DFT results

We ran HISS on the (010) facet of orthorhombic ordered Cd$_{0.4}$Hg$_{0.6}$S$_{0.6}$Se$_{0.4}$ (space group Imm2) (8.5 Å slab) and found that its electron affinity χ is 4.38 eV.